Si₀.₅Ge₀.₅(100)-(2×1), one H on each dimer atom, with 4.9 H nm⁻² subsequently substituted by Br, 1.23 nm² slab cell
functional: rev-vdW-DF2//r2SCAN+rVV10
remark: one random arrangement of the alloy; r2SCAN+rVV10 missed its lab check on level shifts
shift of the vacuum level from the unmodified surface, relative to the potential deep in the slab: 0.80 eV

phosphosilicate glass (PSG) with P:Si = 1:8 (Si₃₂P₄O₇₄ model), reaction P-O + H2O → P-OH + H-O of one molecule with one P-O bond, in the product state for a representative 1.54 Å P–O bond, attacked P coordinated by 4 O, leaving O by 1 P and 1 Si at 157° to the bond
functional: r2SCAN+rVV10
remark: the glass is a bond-switching model
interatomic distance from the attacked P center to the leaving-group O: 2.77 angstrom
P–O_mol distance at the attacked P: 1.56 angstrom
r(O_mol···H_transferred): 2.95 angstrom
distance d(O–H) between the leaving and transferred atoms: 0.99 angstrom

gas-phase reaction AlMe2Et → AlMe2 + Et
functional: r2SCAN-D4//PBE0-D3(BJ)
remark: not checked against measurements
bond dissociation enthalpy, ΔH_298: 291.5 kJ mol⁻¹

hydrogen loss from adsorbed Si₂H₆ (Si₂H₆* → SiH₃SiH₂* + H*) on the Si/Ti-terminated C54-TiSi₂(131) slab with bulk axes a < b < c
functional: rev-vdW-DF2
remark: not checked against measurements; an adsorbate has partly split
reaction energy relative to isolated adsorbed species, without coadsorbate interactions: -0.63 eV